Simulation summary

CuGe2MnY (space group I-4m2), neutral Ge-on-Cu antisite, 25-atom supercell, referenced to the pure elements
functional: r2SCAN
E_f: 1.16 eV

K4NbO12Ta3 (space group Im-3m), neutral native O interstitial, 40-atom supercell, referenced to the pure elements
functional: r2SCAN+D3(BJ)
remark: doubtful: it includes the strain energy of another functional's geometry
E_f: 1.87 eV

Hf2Te6Ti (space group R-3), neutral Hf-on-Ti antisite, 36-atom supercell, referenced to the pure elements
functional: HSE06+D3(BJ)
remark: doubtful: it includes the strain energy of another functional's geometry
E_f: -0.74 eV

CdHgTe4Zn2 (space group Amm2), neutral vacant Cd site, 32-atom supercell, referenced to the pure elements
functional: WC
remark: doubtful: it includes the strain energy of another functional's geometry
E_f: 2.50 eV

MgRh2Si (space group P4/mmm), neutral Rh-on-Si antisite, 32-atom supercell, referenced to the pure elements
functional: r2SCAN
E_f: 2.42 eV

Ag3VSe4 (space group P-43m), neutral Se vacancy, 32-atom cell, from the pure elements
functional: OFR2
remark: doubtful: it includes the strain energy of another functional's geometry
E_f: 2.01 eV

NTeTi3 (space group Cmcm), neutral Te-on-Ti antisite (site 1 of 2), 30-atom supercell, referenced to the pure elements
functional: SevenNet-0 (machine-learned potential)
E_f: 2.86 eV

Ru2Cl5I (space group Amm2), neutral Ru vacancy, 32-atom cell, from the pure elements
functional: LDA
remark: doubtful: it includes the strain energy of another functional's geometry
E_f: 1.77 eV

Cd6SSe2Te3 (space group Pmm2), neutral Te-on-Se antisite, 24-atom cell, from the pure elements
functional: r2SCAN
E_f: 0.39 eV

Al4Hf2ZrC6 (space group R-3m), neutral H interstitial, 52-atom cell, from the pure elements
functional: HSE06
remark: doubtful: it includes the strain energy of another functional's geometry
E_f: -0.39 eV

Hf2IrAl8 (space group P4/mmm), neutral O interstitial, 33-atom cell, from the pure elements
functional: PBEsol
E_f: -3.16 eV

Mg2Cd3S4Te (space group R3m), neutral Cd-on-Mg antisite (next to 1 S and 3 Te), 40-atom cell, from the pure elements
functional: rMS-RPBEl
remark: doubtful: it includes the strain energy of another functional's geometry
E_f: 1.21 eV

BaMg2P2 (space group I4/mmm), neutral Mg-on-P antisite, 45-atom supercell, referenced to the pure elements
functional: PET-OMAD-S (machine-learned potential)
E_f: 3.42 eV

AlAs2B (space group R3m), neutral As-on-Al antisite (site 2 of 2), 72-atom supercell, referenced to the pure elements
functional: HSE06
remark: doubtful: it includes the strain energy of another functional's geometry
E_f: 2.31 eV

SrCaPt (space group F-43m), neutral Sr-on-Ca antisite, 48-atom cell, from the pure elements
functional: MACE-MPA-0 (machine-learned potential)
E_f: 0.08 eV

CaPt2GeSi (space group P4/nmm), neutral Pt-on-Si antisite, 30-atom cell, from the pure elements
functional: r2SCAN
remark: doubtful
E_f: 1.46 eV

Al8NiY2 (space group P4/mmm), neutral vacant Al site (site 3 of 3), 33-atom supercell, referenced to the pure elements
functional: HSE06
remark: doubtful: it includes the strain energy of another functional's geometry
E_f: 1.60 eV

Al3O12Sc3W (space group R3), neutral native O interstitial, 38-atom supercell, referenced to the pure elements
functional: PBEsol
E_f: 2.37 eV

Ba3CaTe4 (space group Cmmm), neutral Ca-on-Ba antisite (site 2 of 2), 32-atom cell, from the pure elements
functional: PBEsol
E_f: 0.31 eV

Al4GaInP6 (space group P3m1), neutral vacant P site (site 4 of 6), 48-atom supercell, referenced to the pure elements
functional: LDA
remark: doubtful: it includes the strain energy of another functional's geometry
E_f: 4.23 eV

GaSiZr4 (space group I422), neutral vacant Zr site, 24-atom supercell, referenced to the pure elements
functional: r2SCAN
E_f: 4.13 eV

S8TaV2W (space group P-6m2), neutral vacant S site (site 4 of 4), 36-atom supercell, referenced to the pure elements
functional: HSE06+D3(BJ)
remark: doubtful: it includes the strain energy of another functional's geometry
E_f: 4.35 eV

VAl12 (space group Im-3), neutral Al interstitial, 52-atom cell, Al-rich
functional: HSE06
remark: doubtful: it includes the strain energy of another functional's geometry
E_f: 1.72 eV

Al2N6Sc3Y (space group P2/m), neutral Y-on-Sc antisite (site 2 of 2), 24-atom supercell, referenced to the pure elements
functional: r2SCAN
remark: doubtful: a reported test of magnetic order or of stability may not show what is said of it
E_f: 0.67 eV